Compound & Case & Theory & Remark & ¹⁷O quadrupolar coupling constant C_Q [MHz] & EFG asymmetry parameter η \\
\hline
amorphous InGaZnO4 (cooled at 3 K/ps) & O atom (neighbours Zn at 1.98 Å (which has 4 O), In at 2.03 Å (4 O), In at 2.13 Å (6 O); 2.42 Å from the defect) at an O vacancy (charge +2; the missing O was bonded to 1 In, 1 Ga and 2 Zn; nearest metals Zn at 2.1 Å, Zn at 2.3 Å, In at 2.5 Å, Zn at 3.0 Å and Ga at 3.1 Å) & HSE06 on r²SCAN geometries & such values missed their lab check; a learned potential made the glass; includes a lasting rearrangement of the glass; the sign means little, as η is near 1 & -3.77 & 0.91 \\